Calculated properties

Q: What does HSE06 on r²SCAN geometries give for a Zn atom (neighbours O at 1.86, 1.96 and 2.04 Å; nearest metal Ga at 2.76 Å; 2.26 Å from the defect) at an O vacancy with one H 2.6 Å away (charge 0; as H on metal; the missing O was bonded to 1 Ga and 3 Zn; the metals nearest to the vacant site are Ga at 2.0 Å, Zn at 2.3 Å, Zn at 2.6 Å, Zn at 2.8 Å and Zn at 3.3 Å) in low-density amorphous InGaZnO4 (5.53 g/cm³) (remark: a learned potential made the glass; the structure isn't a minimum in HSE06; it may ionize in a larger cell; this form is never the stable one in HSE06)?
A: The integrated s spin density within the atom's PAW sphere is 0.033 electrons, the atomic p spin population (PAW sphere) is 0.026 electrons and the d-projected spin population within the atomic PAW sphere is 0.007 electrons.